First-principles data

DD-RSH-CAM run on normal spinel MgAl₂O₄, point defect Sc_{Mg} finished: Sc–O nearest-neighbour bond length for charge +1 = 1.96 angstrom, distance of the Sc atom from the lattice site, charge +1 = 0.00 angstrom, Sc–O nearest-neighbour bond length for charge 0 = 2.06 angstrom, distance of the Sc atom from the lattice site, charge 0 = 0.01 angstrom